With rigid-ion Morse (force field), we obtain for tetragonal GeO₂ (+0.5% uniaxial strain parallel to [100]) a ΔE vs. the undeformed cell of 0.244 meV per atom and a uniaxial stress (tension positive) of 1.659 GPa.